Relaxed structures from a DFT study of RhF4 adsorbed on Si-terminated MnP-type RhSi(011) (axes b < a < c) precovered with 7.6 F per nm²

They can include metastable forms and reference structures, such as a clean host or a free molecule. Learned potentials proposed many of the starting structures, and made any amorphous part.

A slab (F16Rh49Si48), relaxed in rev-vdW-DF2 with the first 48 atoms held:
113
Lattice="13.2151 0 0 -5.5688 11.9845 0 0 0 22.5" pbc="T T F"
Si 12.645 1.027 6
Si 5.431 1.414 6
Si 7.949 4.023 6
Si 0.735 4.41 6
Si 3.253 7.019 6
Si 9.255 7.406 6
Si -1.443 10.016 6
Si 4.559 10.403 6
Rh 10.353 0.718 6.726
Rh 1.421 2.201 6.726
Rh 5.657 3.714 6.726
Rh 9.94 5.197 6.726
Rh 0.961 6.71 6.726
Rh 5.244 8.194 6.726
Rh -3.735 9.707 6.726
Rh 0.548 11.19 6.726
Rh 3.475 0.243 6.992
Rh 7.711 1.756 6.992
Rh -1.221 3.239 6.992
Rh 3.015 4.752 6.992
Rh 7.298 6.235 6.992
Rh -1.681 7.748 6.992
Rh 2.602 9.231 6.992
Rh 6.838 10.744 6.992
Si 3.701 2.543 7.718
Si 9.702 2.93 7.718
Si -0.995 5.539 7.718
Si 5.006 5.926 7.718
Si 7.524 8.535 7.718
Si 0.31 8.922 7.718
Si 2.828 11.531 7.718
Si -4.386 11.918 7.718
Si 0.161 2.173 8.795
Si 6.162 2.559 8.795
Si 8.68 5.169 8.795
Si 1.466 5.556 8.795
Si 3.984 8.165 8.795
Si -3.23 8.552 8.795
Si -0.712 11.161 8.795
Si 5.289 11.548 8.795
Rh 6.848 0.35 9.521
Rh 11.084 1.863 9.521
Rh 2.152 3.346 9.521
Rh 6.388 4.859 9.521
Rh -2.544 6.343 9.521
Rh 1.692 7.856 9.521
Rh 5.975 9.339 9.521
Rh -3.004 10.852 9.521
Rh 8.452 2.937 9.749
Rh 3.737 5.924 9.719
Rh 8.042 7.372 9.719
Rh -0.969 8.893 9.733
Rh 3.36 10.383 9.733
Rh 7.577 11.929 9.744
Rh 4.212 1.368 9.752
Rh -0.475 4.371 9.763
Si 4.412 3.716 10.443
Si 1.051 10.075 10.427
Si 9.156 0.706 10.505
Si 1.937 1.113 10.533
Si 10.453 4.091 10.525
Si -0.271 6.693 10.461
Si 5.714 7.085 10.521
Si 8.228 9.705 10.481
Si 11.708 0.801 11.649
Si -2.443 9.698 11.609
Si 5.54 0.45 11.665
Si 0.883 3.414 11.668
Si 6.906 3.773 11.657
Si 9.424 6.355 11.651
Si 2.281 6.754 11.652
Si 4.798 9.444 11.659
Rh 7.663 1.507 12.161
Rh -1.425 3.081 12.18
Rh 2.961 4.561 12.162
Rh 7.082 6.162 12.195
Rh 2.433 9.133 12.171
Rh 6.804 10.508 12.211
Rh 3.197 0.025 12.303
Rh -1.748 7.478 12.252
Rh 4.995 2.695 12.379
Rh 9.094 4.048 12.43
Rh 0.354 5.71 12.419
Rh 8.803 8.591 12.418
Rh -0.197 10.111 12.384
Rh 0.725 1.22 12.452
Rh 4.514 7.197 12.549
Rh 4.161 11.669 12.517
Si 1.78 11.326 13.147
Si 0.492 7.967 13.186
Si 5.171 4.963 13.277
Si 6.581 8.282 13.339
Si 9.509 1.851 13.708
Si -3.823 10.576 13.669
F 11.045 2.353 14.21
Si -2.08 6.296 14.264
Si 3.391 1.095 14.395
F 9.869 5.229 14.371
F -4.965 11.442 14.484
F 2.419 2.383 14.555
F 4.357 10.275 14.565
F 4.879 1.705 14.668
F -0.883 5.271 14.69
F 3.658 7.494 14.681
Rh 2.743 9.203 14.747
F 0.906 8.047 14.829
F 1.75 11.123 14.827
F 5.341 4.851 14.872
F 6.555 8.375 14.939
F -3.055 9.857 14.884
F 8.875 1.77 15.182
F -2.293 7.192 15.562
F 3.142 0.277 15.739

A slab (F16Rh49Si48), relaxed in rev-vdW-DF2 with the first 48 atoms held:
113
Lattice="13.2151 0 0 -5.5688 11.9845 0 0 0 22.5" pbc="T T F"
Si 12.645 1.027 6
Si 5.431 1.414 6
Si 7.949 4.023 6
Si 0.735 4.41 6
Si 3.253 7.019 6
Si 9.255 7.406 6
Si -1.443 10.016 6
Si 4.559 10.403 6
Rh 10.353 0.718 6.726
Rh 1.421 2.201 6.726
Rh 5.657 3.714 6.726
Rh 9.94 5.197 6.726
Rh 0.961 6.71 6.726
Rh 5.244 8.194 6.726
Rh -3.735 9.707 6.726
Rh 0.548 11.19 6.726
Rh 3.475 0.243 6.992
Rh 7.711 1.756 6.992
Rh -1.221 3.239 6.992
Rh 3.015 4.752 6.992
Rh 7.298 6.235 6.992
Rh -1.681 7.748 6.992
Rh 2.602 9.231 6.992
Rh 6.838 10.744 6.992
Si 3.701 2.543 7.718
Si 9.702 2.93 7.718
Si -0.995 5.539 7.718
Si 5.006 5.926 7.718
Si 7.524 8.535 7.718
Si 0.31 8.922 7.718
Si 2.828 11.531 7.718
Si -4.386 11.918 7.718
Si 0.161 2.173 8.795
Si 6.162 2.559 8.795
Si 8.68 5.169 8.795
Si 1.466 5.556 8.795
Si 3.984 8.165 8.795
Si -3.23 8.552 8.795
Si -0.712 11.161 8.795
Si 5.289 11.548 8.795
Rh 6.848 0.35 9.521
Rh 11.084 1.863 9.521
Rh 2.152 3.346 9.521
Rh 6.388 4.859 9.521
Rh -2.544 6.343 9.521
Rh 1.692 7.856 9.521
Rh 5.975 9.339 9.521
Rh -3.004 10.852 9.521
Rh 4.236 1.403 9.74
Rh 8.421 2.918 9.746
Rh -0.466 4.389 9.735
Rh 3.731 5.914 9.711
Rh 3.35 10.369 9.743
Rh 7.548 11.91 9.736
Rh 8.067 7.414 9.77
Rh -0.942 8.934 9.755
Si 1.929 1.093 10.443
Si 9.126 0.713 10.488
Si 4.442 3.727 10.504
Si 10.451 4.069 10.478
Si -0.271 6.703 10.489
Si 5.782 7.049 10.451
Si 1.075 10.084 10.511
Si 8.226 9.744 10.55
Si 5.609 0.39 11.639
Si 9.433 6.435 11.615
Si 2.228 6.764 11.613
Si -2.503 9.726 11.624
Si 11.657 0.784 11.685
Si 0.875 3.452 11.709
Si 6.908 3.747 11.673
Si 4.699 9.497 11.687
Rh 3.289 0.111 12.137
Rh 2.427 9.038 12.131
Rh -1.453 3.137 12.196
Rh 2.966 4.521 12.172
Rh 7.154 6.079 12.185
Rh -1.743 7.492 12.194
Rh 6.747 10.484 12.239
Rh 7.644 1.527 12.261
Rh 0.754 1.22 12.374
Rh 4.992 2.524 12.414
Rh 9.207 4.176 12.431
Rh 4.53 7.122 12.382
Rh -0.294 10.054 12.387
Rh 0.316 5.741 12.496
Rh 4.152 11.747 12.469
Rh 8.788 8.609 12.554
Si 6.435 8.296 13.232
Si 9.87 2.024 13.307
Si 2.703 2.329 13.275
Si -2.198 5.447 13.54
Si 0.146 7.896 13.691
Si 4.144 5.316 13.992
F 1.68 8.382 14.2
Si 7.251 0.394 14.277
F 7.458 5.561 14.339
Si -4.056 10.012 14.342
F 0.459 11.251 14.328
F -2.669 10.837 14.502
F -1.171 4.794 14.646
F 5.168 4.349 14.758
F 2.887 11.414 14.795
F 10.054 1.989 14.91
F 2.654 2.359 14.889
F 10.111 6.169 14.855
Rh 8.34 7.201 14.925
F -5.133 11.077 14.883
F 6.475 8.198 14.952
F 3.417 6.083 15.197
F -0.506 7.878 15.165
F 6.886 1.318 15.524
F -3.946 8.979 15.663

A slab (F16Rh49Si48), relaxed in rev-vdW-DF2 with the first 48 atoms held:
113
Lattice="13.2151 0 0 -5.5688 11.9845 0 0 0 22.5" pbc="T T F"
Si 12.645 1.027 6
Si 5.431 1.414 6
Si 7.949 4.023 6
Si 0.735 4.41 6
Si 3.253 7.019 6
Si 9.255 7.406 6
Si -1.443 10.016 6
Si 4.559 10.403 6
Rh 10.353 0.718 6.726
Rh 1.421 2.201 6.726
Rh 5.657 3.714 6.726
Rh 9.94 5.197 6.726
Rh 0.961 6.71 6.726
Rh 5.244 8.194 6.726
Rh -3.735 9.707 6.726
Rh 0.548 11.19 6.726
Rh 3.475 0.243 6.992
Rh 7.711 1.756 6.992
Rh -1.221 3.239 6.992
Rh 3.015 4.752 6.992
Rh 7.298 6.235 6.992
Rh -1.681 7.748 6.992
Rh 2.602 9.231 6.992
Rh 6.838 10.744 6.992
Si 3.701 2.543 7.718
Si 9.702 2.93 7.718
Si -0.995 5.539 7.718
Si 5.006 5.926 7.718
Si 7.524 8.535 7.718
Si 0.31 8.922 7.718
Si 2.828 11.531 7.718
Si -4.386 11.918 7.718
Si 0.161 2.173 8.795
Si 6.162 2.559 8.795
Si 8.68 5.169 8.795
Si 1.466 5.556 8.795
Si 3.984 8.165 8.795
Si -3.23 8.552 8.795
Si -0.712 11.161 8.795
Si 5.289 11.548 8.795
Rh 6.848 0.35 9.521
Rh 11.084 1.863 9.521
Rh 2.152 3.346 9.521
Rh 6.388 4.859 9.521
Rh -2.544 6.343 9.521
Rh 1.692 7.856 9.521
Rh 5.975 9.339 9.521
Rh -3.004 10.852 9.521
Rh 4.236 1.388 9.704
Rh 8.453 2.949 9.736
Rh -0.975 8.907 9.73
Rh 3.367 10.385 9.696
Rh -0.477 4.38 9.763
Rh 3.754 5.941 9.762
Rh 8.074 7.412 9.775
Rh 7.567 11.904 9.772
Si 1.069 10.066 10.415
Si 9.129 0.723 10.453
Si 1.947 1.094 10.463
Si 4.399 3.712 10.47
Si 10.45 4.1 10.534
Si -0.28 6.716 10.474
Si 5.789 7.07 10.511
Si 8.255 9.707 10.591
Si 11.755 0.81 11.632
Si 0.886 3.44 11.637
Si 4.779 9.48 11.617
Si 5.636 0.441 11.691
Si 6.949 3.803 11.662
Si 9.483 6.413 11.675
Si 2.307 6.837 11.69
Si -2.504 9.738 11.687
Rh 3.355 0.102 12.104
Rh 7.668 1.548 12.14
Rh 2.46 9.208 12.141
Rh -1.392 3.055 12.163
Rh 2.98 4.602 12.179
Rh 6.759 10.567 12.229
Rh 7.124 6.146 12.252
Rh -1.688 7.533 12.281
Rh -0.184 10.127 12.345
Rh 4.969 2.637 12.425
Rh 0.38 5.722 12.415
Rh 4.146 11.711 12.437
Rh 0.913 1.293 12.468
Rh 9.127 4.076 12.454
Rh 4.57 7.226 12.473
Rh 8.737 8.598 12.663
Si 5.165 4.953 13.246
Si 0.595 8.048 13.249
Si 1.838 11.282 13.23
Si 2.87 2.106 13.643
Si 6.448 8.235 13.571
Si 9.53 1.85 13.686
F 11.101 2.197 14.191
F 10.688 4.78 14.177
Si -1.699 6.197 14.183
F 2.394 3.552 14.329
F 6.067 9.701 14.328
Si -3.99 9.982 14.437
F 8.153 5.383 14.494
F -4.743 11.392 14.664
F 0.798 8.086 14.847
F -2.455 10.31 14.775
F 1.651 11.383 14.823
F 5.234 4.875 14.851
F 3.287 1.352 15.008
Rh 8.509 7.199 15.124
F 6.486 7.479 15.129
F 8.884 1.838 15.156
F -0.498 5.763 15.163
F -2.657 6.96 15.362
F 8.795 9.184 15.855

A slab (F16Rh49Si48), relaxed in rev-vdW-DF2 with the first 48 atoms held:
113
Lattice="13.2151 0 0 -5.5688 11.9845 0 0 0 22.5" pbc="T T F"
Si 12.645 1.027 6
Si 5.431 1.414 6
Si 7.949 4.023 6
Si 0.735 4.41 6
Si 3.253 7.019 6
Si 9.255 7.406 6
Si -1.443 10.016 6
Si 4.559 10.403 6
Rh 10.353 0.718 6.726
Rh 1.421 2.201 6.726
Rh 5.657 3.714 6.726
Rh 9.94 5.197 6.726
Rh 0.961 6.71 6.726
Rh 5.244 8.194 6.726
Rh -3.735 9.707 6.726
Rh 0.548 11.19 6.726
Rh 3.475 0.243 6.992
Rh 7.711 1.756 6.992
Rh -1.221 3.239 6.992
Rh 3.015 4.752 6.992
Rh 7.298 6.235 6.992
Rh -1.681 7.748 6.992
Rh 2.602 9.231 6.992
Rh 6.838 10.744 6.992
Si 3.701 2.543 7.718
Si 9.702 2.93 7.718
Si -0.995 5.539 7.718
Si 5.006 5.926 7.718
Si 7.524 8.535 7.718
Si 0.31 8.922 7.718
Si 2.828 11.531 7.718
Si -4.386 11.918 7.718
Si 0.161 2.173 8.795
Si 6.162 2.559 8.795
Si 8.68 5.169 8.795
Si 1.466 5.556 8.795
Si 3.984 8.165 8.795
Si -3.23 8.552 8.795
Si -0.712 11.161 8.795
Si 5.289 11.548 8.795
Rh 6.848 0.35 9.521
Rh 11.084 1.863 9.521
Rh 2.152 3.346 9.521
Rh 6.388 4.859 9.521
Rh -2.544 6.343 9.521
Rh 1.692 7.856 9.521
Rh 5.975 9.339 9.521
Rh -3.004 10.852 9.521
Rh 8.444 2.932 9.749
Rh 3.737 5.924 9.725
Rh 8.052 7.386 9.735
Rh -0.961 8.908 9.729
Rh 3.357 10.378 9.739
Rh 7.572 11.935 9.716
Rh 4.214 1.369 9.753
Rh -0.452 4.383 9.75
Si 8.251 9.725 10.44
Si 9.137 0.7 10.495
Si 1.935 1.127 10.528
Si 4.408 3.713 10.455
Si 10.479 4.067 10.493
Si -0.259 6.71 10.463
Si 5.73 7.066 10.51
Si 1.053 10.071 10.485
Si 9.412 6.312 11.613
Si -2.408 9.715 11.625
Si 5.536 0.415 11.652
Si 11.686 0.793 11.68
Si 0.898 3.461 11.735
Si 6.897 3.73 11.669
Si 2.286 6.778 11.675
Si 4.811 9.398 11.652
Rh -1.775 7.487 12.113
Rh 7.694 1.497 12.194
Rh 11.75 3.073 12.202
Rh 2.969 4.573 12.17
Rh 7.075 6.093 12.197
Rh 2.456 9.109 12.226
Rh 6.91 10.518 12.181
Rh 8.841 8.484 12.305
Rh -2.395 11.964 12.282
Rh 0.666 1.189 12.422
Rh 4.983 2.654 12.383
Rh 9.154 4.086 12.448
Rh 0.353 5.797 12.45
Rh 4.546 7.165 12.534
Rh -0.142 10.147 12.456
Rh 4.168 11.575 12.476
Si 1.822 11.324 13.207
Si 9.827 1.899 13.312
Si 5.172 4.919 13.305
Si 6.632 8.286 13.288
Si 0.505 7.937 13.549
Si -4.377 10.999 13.603
Si 10.243 4.996 14.304
F -2.699 6.613 14.324
F -3.79 9.681 14.407
Si 3.633 0.714 14.462
F -0.661 8.605 14.525
F 4.493 10.426 14.539
F 5.108 1.395 14.633
F -1.46 4.473 14.6
F 4.055 7.555 14.732
Rh 3.009 9.178 14.768
F 10.078 1.814 14.9
F 2.671 1.903 14.948
F 5.356 4.805 14.896
F 1.504 7.716 14.923
F 6.696 8.368 14.886
F 1.886 11.04 14.875
F -4.891 11.836 14.899
F 9.418 4.744 15.64
F -1.934 11.584 15.602

A slab (F12Rh48Si48), relaxed in rev-vdW-DF2 with the first 48 atoms held:
108
Lattice="13.2151 0 0 -5.5688 11.9845 0 0 0 22.5" pbc="T T F"
Si 12.645 1.027 6
Si 5.431 1.414 6
Si 7.949 4.023 6
Si 0.735 4.41 6
Si 3.253 7.019 6
Si 9.255 7.406 6
Si -1.443 10.016 6
Si 4.559 10.403 6
Rh 10.353 0.718 6.726
Rh 1.421 2.201 6.726
Rh 5.657 3.714 6.726
Rh 9.94 5.197 6.726
Rh 0.961 6.71 6.726
Rh 5.244 8.194 6.726
Rh -3.735 9.707 6.726
Rh 0.548 11.19 6.726
Rh 3.475 0.243 6.992
Rh 7.711 1.756 6.992
Rh -1.221 3.239 6.992
Rh 3.015 4.752 6.992
Rh 7.298 6.235 6.992
Rh -1.681 7.748 6.992
Rh 2.602 9.231 6.992
Rh 6.838 10.744 6.992
Si 3.701 2.543 7.718
Si 9.702 2.93 7.718
Si -0.995 5.539 7.718
Si 5.006 5.926 7.718
Si 7.524 8.535 7.718
Si 0.31 8.922 7.718
Si 2.828 11.531 7.718
Si -4.386 11.918 7.718
Si 0.161 2.173 8.795
Si 6.162 2.559 8.795
Si 8.68 5.169 8.795
Si 1.466 5.556 8.795
Si 3.984 8.165 8.795
Si -3.23 8.552 8.795
Si -0.712 11.161 8.795
Si 5.289 11.548 8.795
Rh 6.848 0.35 9.521
Rh 11.084 1.863 9.521
Rh 2.152 3.346 9.521
Rh 6.388 4.859 9.521
Rh -2.544 6.343 9.521
Rh 1.692 7.856 9.521
Rh 5.975 9.339 9.521
Rh -3.004 10.852 9.521
Rh 4.231 1.399 9.747
Rh 8.417 2.915 9.734
Rh -0.459 4.39 9.713
Rh 3.73 5.919 9.711
Rh 8.068 7.394 9.712
Rh -0.939 8.936 9.737
Rh 3.345 10.37 9.742
Rh 7.553 11.905 9.714
Si 10.456 4.074 10.433
Si 5.773 7.059 10.406
Si 9.121 0.713 10.491
Si 1.913 1.087 10.468
Si 4.439 3.729 10.506
Si -0.268 6.697 10.475
Si 8.247 9.701 10.505
Si 1.062 10.09 10.516
Si 5.614 0.408 11.641
Si 2.242 6.777 11.626
Si -2.461 9.771 11.628
Si 11.628 0.801 11.689
Si 0.923 3.457 11.741
Si 6.905 3.772 11.712
Si 9.446 6.483 11.716
Si 4.671 9.528 11.687
Rh 7.163 6.145 12.112
Rh 2.414 9.052 12.136
Rh 3.287 0.147 12.156
Rh -1.407 3.183 12.167
Rh 2.996 4.542 12.197
Rh -1.715 7.539 12.158
Rh 6.793 10.532 12.182
Rh 7.646 1.536 12.254
Rh 0.683 1.125 12.427
Rh 4.994 2.544 12.416
Rh 9.19 4.16 12.362
Rh 4.528 7.144 12.369
Rh -0.278 10.075 12.417
Rh 0.296 5.698 12.496
Rh 8.832 8.711 12.542
Rh 4.144 11.758 12.485
Si 6.499 8.285 13.009
Si 9.891 2.06 13.283
Si 2.688 2.336 13.264
Si -2.021 5.293 13.259
Si -4.41 10.982 13.641
Si 0.147 7.878 13.691
Si 4.32 5.32 13.936
F 1.693 8.346 14.187
Si 7.267 0.415 14.279
F -2.887 11.094 14.315
F 0.479 11.271 14.345
F 5.561 4.554 14.62
F 2.91 11.437 14.79
F 10.056 2.045 14.885
F 2.624 2.374 14.877
F -2.207 5.403 14.853
F 7.986 11.057 15.033
F 3.574 5.949 15.207
F -0.49 7.854 15.165
F 6.91 1.349 15.519
